Calculated properties

When the gas-phase dissociative electron attachment e⁻ + GeF4(NH3) → GeF4⁻ + NH3 is calculated with CCSD(T)//ωB97X-D3(BJ) (remark: not checked against measurements), the thermochemical threshold at 0 K is -0.56 eV.
When the gas-phase dissociative ionization e⁻ + Co(acac)(C4H6) → Co(acac) + 1,3-C4H6⁺ + 2 e⁻ (acac: acetylacetonato, ligand: butadiene) is calculated with ωB97M-V//ωB97X-D3(BJ) (remark: not checked against measurements; spin-contaminated), the thermochemical threshold at 0 K is 10.67 eV.
We ran CCSD(T)//ωB97X-D3(BJ) on the gas-phase ion-pair formation e⁻ + GeMe3Et → GeMe3⁺ + C2H5⁻ + e⁻ (remark: not checked against measurements) and found that its thermochemical threshold at 0 K is 9.90 eV.
When the gas-phase dissociative ionization e⁻ + Ni(EtCp)H → Ni(EtCp) + H⁺ + 2 e⁻ is calculated with CCSD(T)//ωB97X-D3(BJ) (remark: not checked against measurements), the thermochemical threshold at 0 K is 16.43 eV.
We ran CCSD(T)//ωB97X-D3(BJ) on the gas-phase dissociative ionization e⁻ + SnMe3(NSi2H6) → SnMe3 + NSi2H6⁺ (rearranged) + 2 e⁻ (remark: not checked against measurements) and found that its thermochemical threshold at 0 K is 9.66 eV.
We ran PBE0-D3(BJ)//ωB97X-D3(BJ) on the gas-phase dissociative ionization e⁻ + Fe(dmbd)(CO)3 → Fe(dmbd)(CO)2 + CO⁺ + 2 e⁻ (dmbd: 2,3-dimethylbutadiene) (remark: not checked against measurements; the double hybrid and the other functionals disagree; a ground state's spin is unsure) and found that its thermochemical threshold at 0 K is 15.81 eV.
We ran PBE0-D3(BJ)//ωB97X-D3(BJ) on the gas-phase ion-pair formation e⁻ + MoCl5(hmds) → MoCl5⁻ + hmds⁺ (rearranged) + e⁻ (hmds: bis(trimethylsilyl)amido) (remark: not checked against measurements) and found that its thermochemical threshold at 0 K is 2.91 eV.
When the gas-phase dissociative electron attachment e⁻ + Ta(SH)5 → Ta(SH)4⁻ + SH is calculated with CCSD(T)//ωB97X-D3(BJ) (remark: not checked against measurements; a ground state's spin is unsure), the thermochemical threshold at 0 K is 1.09 eV.
When the gas-phase dissociative electron attachment e⁻ + Y(NMe2)2(OH) → Y(NMe2)2 + OH⁻ is calculated with PBE0-D3(BJ)//ωB97X-D3(BJ) (remark: not checked against measurements), the thermochemical threshold at 0 K is 3.59 eV.
When the gas-phase dissociative electron attachment e⁻ + As(NCO)3 → As(NCO)2⁻ + NCO is calculated with CCSD(T)//ωB97X-D3(BJ) (remark: not checked against measurements), the thermochemical threshold at 0 K is 1.32 eV.
When the gas-phase dissociative electron attachment e⁻ + FeCpEt(CO)2 → FeCp(CO)2⁻ + C2H5 is calculated with ωB97M-V//ωB97X-D3(BJ) (remark: not checked against measurements; the double hybrid and the other functionals disagree), the thermochemical threshold at 0 K is 0.65 eV.
When the gas-phase ion-pair formation e⁻ + SH(NMe2) → SH⁻ + NMe2⁺ (rearranged) + e⁻ is calculated with r2SCAN-D4//ωB97X-D3(BJ) (remark: not checked against measurements), the thermochemical threshold at 0 K is 6.05 eV.
We ran r2SCAN-D4//ωB97X-D3(BJ) on the gas-phase dissociative ionization e⁻ + SnCl3(hfac) → SnCl3 + hfac⁺ (rearranged) + 2 e⁻ (hfac: hexafluoroacetylacetonato) (remark: not checked against measurements) and found that its thermochemical threshold at 0 K is 13.01 eV.
When the gas-phase dissociative electron attachment e⁻ + Y(NEtMe)2(OH) → Y(NEtMe)2 + OH⁻ is calculated with PBE0-D3(BJ)//ωB97X-D3(BJ) (remark: not checked against measurements), the thermochemical threshold at 0 K is 3.63 eV.
We ran r2SCAN-D4//ωB97X-D3(BJ) on the gas-phase dissociative ionization e⁻ + SbMe2(NHtBu) → SbMe(NHtBu) + CH3⁺ + 2 e⁻ (remark: not checked against measurements) and found that its thermochemical threshold at 0 K is 12.35 eV.
We ran B2GP-PLYP-D3(BJ)//ωB97X-D3(BJ) on the gas-phase dissociative ionization e⁻ + Se(tBu)2 → Se(tBu) + tBu⁺ + 2 e⁻ (remark: not checked against measurements) and found that its thermochemical threshold at 0 K is 9.06 eV.